Computed values

NH₂NH adsorbed on Rh(111) already carrying 7.9 NH adsorbates per square nanometre, 1.01 nm² surface supercell
functional: rev-vdW-DF2
shortest interfacial N–Rh bond, adsorbate N to surface Rh: 2.07 angstrom
r_max(N–H), adsorbate-internal bonds: 1.03 angstrom
N–N bond distance in the adsorbate: 1.45 angstrom